| formula | symmetry | system | theory | remark | result |
|---|---|---|---|---|---|
| ReTa3(110) | Fm-3m | - | r²SCAN | on (110), next to Ta | energy barrier for H2O dissociation from the molecularly adsorbed state (r²SCAN) 0.32 eV; energy of the H2O dissociation transition state with the r2SCAN functional -0.542 eV; H2O dissociated-state energy with the fragments next to each other (r2SCAN meta-GGA) -2.44 eV |
| BaInPb2Zn(112) | I4mm | - | r²SCAN | on the In side of (112), O next to Ba, H to Ba and In | energy barrier for H2O dissociation from the molecularly adsorbed state (r²SCAN) 1.14 eV; dissociative adsorption barrier of gas-phase H2O (r2SCAN) 0.48 eV; energy of the H2O dissociation transition state with the r2SCAN functional 0.478 eV |
| C54 TiGe2 | Fddd | (001) surface | r²SCAN | on (001), O next to Ti, H to Ge and Ti | energy barrier for H2O dissociation from the molecularly adsorbed state (r²SCAN) 0.64 eV; energy of the H2O dissociation transition state with the r2SCAN functional -0.278 eV |
| Nd3Pd5Sn5 | C2/m | (313) surface | r²SCAN | on (313), O next to Nd, H to Nd and Sn | energy barrier for H2O dissociation from the molecularly adsorbed state (r²SCAN) 0.71 eV; energy of the H2O dissociation transition state with the r2SCAN functional -0.272 eV; H2O dissociated-state energy with the fragments next to each other (r2SCAN meta-GGA) -0.87 eV |
| CoMg(111) | Fd-3m | - | r²SCAN | on (111), O next to Mg, H to Co | energy barrier for H2O dissociation from the molecularly adsorbed state (r²SCAN) 0.38 eV; H2O dissociated-state energy with the fragments next to each other (r2SCAN meta-GGA) -2.58 eV; energy of the H2O dissociation transition state with the r2SCAN functional -0.395 eV |
| NbPV(210) | Pnma | - | r²SCAN | on (210), next to Nb | energy barrier for H2O dissociation from the molecularly adsorbed state (r²SCAN) 0.65 eV; energy of the H2O dissociation transition state with the r2SCAN functional -0.152 eV |
| Li2PdSb(111) | F-43m | - | r²SCAN | on the second side of (111), O next to Li, H to Sb | energy barrier for H2O dissociation from the molecularly adsorbed state (r²SCAN) 0.36 eV; H2O dissociated-state energy with the fragments next to each other (r2SCAN meta-GGA) -0.62 eV; energy of the H2O dissociation transition state with the r2SCAN functional -0.284 eV |
| Pd3B | Pnma | (001) surface | r²SCAN | on (001), O next to B, H to Pd | energy barrier for H2O dissociation from the molecularly adsorbed state (r²SCAN) 0.72 eV; dissociative adsorption barrier of gas-phase H2O (r2SCAN) 0.22 eV; H2O dissociated-state energy with the fragments next to each other (r2SCAN meta-GGA) -1.49 eV; energy of the H2O dissociation transition state with the r2SCAN functional 0.219 eV |
| AuGd(010) | Cmcm | - | r²SCAN | on (010), O next to Gd, H to Au and Gd | energy barrier for H2O dissociation from the molecularly adsorbed state (r²SCAN) 0.14 eV; energy of the H2O dissociation transition state with the r2SCAN functional -0.773 eV |
| AuCu8(301) | I4/mmm | - | r²SCAN | on (301), O next to Cu, H to Au and Cu | energy barrier for H2O dissociation from the molecularly adsorbed state (r²SCAN) 1.07 eV; dissociative adsorption barrier of gas-phase H2O (r2SCAN) 0.70 eV; H2O dissociated-state energy with the fragments next to each other (r2SCAN meta-GGA) -0.27 eV; energy of the H2O dissociation transition state with the r2SCAN functional 0.698 eV |
| Mo3Ta2(110) | I4/mmm | - | r²SCAN | on (110), O next to Mo and Ta, H to Mo | energy barrier for H2O dissociation from the molecularly adsorbed state (r²SCAN) 0.32 eV; energy of the H2O dissociation transition state with the r2SCAN functional -0.357 eV |
| Co4Fe(310) | I4/m | - | r²SCAN | on (310), O next to Co and Fe, H to Co | energy barrier for H2O dissociation from the molecularly adsorbed state (r²SCAN) 0.74 eV; dissociative adsorption barrier of gas-phase H2O (r2SCAN) 0.20 eV; H2O dissociated-state energy with the fragments next to each other (r2SCAN meta-GGA) -1.53 eV; energy of the H2O dissociation transition state with the r2SCAN functional 0.204 eV |
| NiAl3 | Pnma | (011) surface | r²SCAN | on (011), O next to Al, H to Al and Ni | energy barrier for H2O dissociation from the molecularly adsorbed state (r²SCAN) 0.38 eV; energy of the H2O dissociation transition state with the r2SCAN functional -0.337 eV |
| BiPtSb(100) | P2_13 | - | r²SCAN | on (100), O next to Bi, H to Pt | energy barrier for H2O dissociation from the molecularly adsorbed state (r²SCAN) 1.20 eV; dissociative adsorption barrier of gas-phase H2O (r2SCAN) 0.98 eV; H2O dissociated-state energy with the fragments next to each other (r2SCAN meta-GGA) 0.46 eV; energy of the H2O dissociation transition state with the r2SCAN functional 0.982 eV |
| MgCu2 | Fd-3m | (311) surface | r²SCAN | on (311), O next to Mg, H to Cu | energy barrier for H2O dissociation from the molecularly adsorbed state (r²SCAN) 0.40 eV; energy of the H2O dissociation transition state with the r2SCAN functional -0.416 eV |
| La4SbTe7(001) | P-4m2 | - | r²SCAN | on the first side of (001), O next to La, H to Te | energy barrier for H2O dissociation from the molecularly adsorbed state (r²SCAN) 1.41 eV; dissociative adsorption barrier of gas-phase H2O (r2SCAN) 0.62 eV; H2O dissociated-state energy with the fragments next to each other (r2SCAN meta-GGA) 0.41 eV; energy of the H2O dissociation transition state with the r2SCAN functional 0.622 eV |
| ScIn2 | Cmmm | (131) surface | r²SCAN | on (131), O next to Sc, H to In and Sc | energy barrier for H2O dissociation from the molecularly adsorbed state (r²SCAN) 0.46 eV; energy of the H2O dissociation transition state with the r2SCAN functional -0.399 eV |
| La5Bi4Te | Immm | (010) surface | r²SCAN | on (010), O next to La, H to Bi and La | energy barrier for H2O dissociation from the molecularly adsorbed state (r²SCAN) 0.89 eV; dissociative adsorption barrier of gas-phase H2O (r2SCAN) 0.11 eV; energy of the H2O dissociation transition state with the r2SCAN functional 0.114 eV |
| MgZr3Zn4 | I4/mmm | (001) surface | r²SCAN | on the MgZr side of (001), O next to Mg and Zr, H to Zr | energy barrier for H2O dissociation from the molecularly adsorbed state (r²SCAN) 0.47 eV; energy of the H2O dissociation transition state with the r2SCAN functional -0.377 eV |
| Zr4N5 | C2/m | (201) surface | r²SCAN | on (201), O next to Zr, H to N and Zr | energy barrier for H2O dissociation from the molecularly adsorbed state (r²SCAN) 0.21 eV; energy of the H2O dissociation transition state with the r2SCAN functional -0.712 eV |
| MoSi2-type CuHf2(001) | I4/mmm | - | r²SCAN | on (001), nearest to Hf | energy barrier for H2O dissociation from the molecularly adsorbed state (r²SCAN) 0.37 eV; energy of the H2O dissociation transition state with the r2SCAN functional -0.443 eV |
| GaGe3Sr3(20-1) | C2/m | - | r²SCAN | on (20−1), O next to Sr, H to Ge and Sr | energy barrier for H2O dissociation from the molecularly adsorbed state (r²SCAN) 0.24 eV; H2O dissociated-state energy with the fragments next to each other (r2SCAN meta-GGA) -1.34 eV; energy of the H2O dissociation transition state with the r2SCAN functional -0.562 eV |
| zinc-blende GeSn(100) | - | - | r²SCAN | on the Ge side of (100), nearest to Ge | energy barrier for H2O dissociation from the molecularly adsorbed state (r²SCAN) 0.70 eV; dissociative adsorption barrier of gas-phase H2O (r2SCAN) 0.19 eV; H2O dissociated-state energy with the fragments next to each other (r2SCAN meta-GGA) -1.11 eV; energy of the H2O dissociation transition state with the r2SCAN functional 0.191 eV |
| Sc2MgO | R-3m | (10-14) surface | r²SCAN | on (10−14), nearest to Mg and Sc | energy barrier for H2O dissociation from the molecularly adsorbed state (r²SCAN) 0.09 eV; energy of the H2O dissociation transition state with the r2SCAN functional -0.73 eV; H2O dissociated-state energy with the fragments next to each other (r2SCAN meta-GGA) -3.15 eV |
| Bi3Tb4Te(001) | I4/mmm | - | r²SCAN | on the TbBi side of (001), O next to Tb, H to Bi and Tb | energy barrier for H2O dissociation from the molecularly adsorbed state (r²SCAN) 1.04 eV; dissociative adsorption barrier of gas-phase H2O (r2SCAN) 0.15 eV; H2O dissociated-state energy with the fragments next to each other (r2SCAN meta-GGA) -0.41 eV; energy of the H2O dissociation transition state with the r2SCAN functional 0.15 eV |
| CaCu2Zn3(10-10) | P6/mmm | - | r²SCAN | on the CaZn side of (10−10), O next to Ca, H to Ca and Zn | energy barrier for H2O dissociation from the molecularly adsorbed state (r²SCAN) 0.22 eV |
| Sn4Ti7(110) | C2/m | - | r²SCAN | on (110), next to Ti | energy barrier for H2O dissociation from the molecularly adsorbed state (r²SCAN) 0.29 eV; energy of the H2O dissociation transition state with the r2SCAN functional -0.793 eV; H2O dissociated-state energy with the fragments next to each other (r2SCAN meta-GGA) -2.66 eV |
| B33 NiTi(010) | Cmcm | - | r²SCAN | on (010), O next to Ti, H to Ni and Ti | energy barrier for H2O dissociation from the molecularly adsorbed state (r²SCAN) 0.29 eV; H2O dissociated-state energy with the fragments next to each other (r2SCAN meta-GGA) -2.75 eV; energy of the H2O dissociation transition state with the r2SCAN functional -0.706 eV |
| NSnZr3(130) | Cmcm | - | r²SCAN | on (130), next to Zr | energy barrier for H2O dissociation from the molecularly adsorbed state (r²SCAN) 0.27 eV; H2O dissociated-state energy with the fragments next to each other (r2SCAN meta-GGA) -2.78 eV; energy of the H2O dissociation transition state with the r2SCAN functional -0.685 eV |
| MoIr3 | P63/mmc | (0001) surface | r²SCAN | on (0001), O next to Mo, H to Ir and Mo | energy barrier for H2O dissociation from the molecularly adsorbed state (r²SCAN) 0.71 eV; energy of the H2O dissociation transition state with the r2SCAN functional -0.102 eV |
| Cu3Au-type Pt3Ti(111) | - | - | r²SCAN | on (111), O next to Ti, H to Pt and Ti | energy barrier for H2O dissociation from the molecularly adsorbed state (r²SCAN) 0.49 eV; energy of the H2O dissociation transition state with the r2SCAN functional -0.456 eV |
| Pd5Sn2(112) | P4/mmm | - | r²SCAN | on (112), nearest to Pd | energy barrier for H2O dissociation from the molecularly adsorbed state (r²SCAN) 1.18 eV; dissociative adsorption barrier of gas-phase H2O (r2SCAN) 0.78 eV; H2O dissociated-state energy with the fragments next to each other (r2SCAN meta-GGA) 0.38 eV; energy of the H2O dissociation transition state with the r2SCAN functional 0.777 eV |